Within HSE06, O vacancy close to the Ge(001)/GeO2 interface (interface 1, depth 0.4 Å into a-GeO2, 2 germanium neighbors) (remark: one site in one model; one charge is only metastable; this method missed its lab check) is found to have a (0/-1) charge transition level above the a-GeO2 VBM of 4.55 eV, a trap depth below the conduction band of amorphous GeO2, 0/-1 transition of 0.64 eV, an E(0/-2) − EV, with EV of Ge of 0.78 eV, an energy from the 0/-2 defect level up to the conduction band minimum of germanium of -0.12 eV, a (0/-2) charge transition level above the a-GeO2 VBM of 4.33 eV and a trap depth below the conduction band of amorphous GeO2, 0/-2 transition of 0.86 eV.